Simulation summary

## LiAuSb (F-43m)
r2SCAN meta-GGA results
bulk resistivity at room temperature: 44.3 micro-ohm cm

## Cs2Si2Te2S3 (P213), (111) surface
r2SCAN+rVV10 results
remark: may be polar
γ_surf: 0.27 J/m^2

## double half-Heusler Ti2FeNiSb2 (I-42d)
HSEsol results
maximum local magnetic moment: 2.03 Bohr magnetons
magnetic polarization J: 0.00 T

## (101)-oriented Cd1 Ge1 Rb2 Te6 Zn2 surface (P212121)
r2SCAN meta-GGA results
γ_surf: 0.18 J/m^2

## (111)-oriented B2 Ta3 W4 surface (Cmmm)
r2SCAN meta-GGA results
γ_surf: 3.38 J/m^2

## ScTiN2 (R-3m), wavelength: 633, thickness: 10
r2SCAN meta-GGA results
polarization-dependent reflectance difference (633 nm): 7 points

## Cd2 N3 Ta1 (Cmc21)
r2SCAN meta-GGA results
net magnetization: 0.00 Bohr magnetons per atom

## (10-12)-oriented Mg2 Mo3 O8 surface (P63mc)
r2SCAN meta-GGA results
remark: may be polar
γ_surf: 1.51 J/m^2

## Ga2 Li4 Ni1 (R-3m)
r2SCAN meta-GGA results
atomic volume: 13.8 Å^3/atom

## In2 Se4 Te1 (I4/m)
MPB, on r2SCAN+rVV10 with the gap of HSE06 results
smallest centre-to-centre separation of a waveguide pair at λ = 1550 nm: 1063 nm

## Ni1 Sc1 Zr1 (Fmmm)
r2SCAN meta-GGA results
shear modulus G: 21 GPa
Young's modulus: 58 GPa

## Ge2 Te3 (R-3)
r2SCAN+rVV10 results
net magnetization: 0.00 Bohr magnetons per atom

## Bi2 In1 Mg2 (P-3m1)
r2SCAN meta-GGA results
atomic volume: 30.1 Å^3/atom

## S2 Sn1 W1 (P63/mmc)
r2SCAN+rVV10 results
net magnetization: 0.00 Bohr magnetons per atom

## Li2O (I41/amd), (101) surface
r2SCAN meta-GGA results
γ_surf: 0.67 J/m^2

## Zn2TaN3 (Imm2), temperature: 300
Boltzmann equation in PET-MAD, on a structure that the potential relaxed and DFT didn't results
relative coherence contribution to the lattice thermal conductivity at 300 K (BTE, machine-learned potential): 0.31 %
4ph share of the total scattering rate of heat-carrying phonons at 300 K (phonon BTE with an ML potential): 6.3 %
phonon mean free path at 50% cumulative lattice thermal conductivity at 300 K (BTE, machine-learning potential): 141.5 nm
MLIP lattice thermal conductivity in the a direction at 300 K from the phonon BTE: 55.13 W/mK
b-axis lattice thermal conductivity at 300 K (machine-learned interatomic potential, phonon BTE): 37.03 W/mK
lattice thermal conductivity along the c axis at 300 K (BTE, MLIP): 41.04 W/mK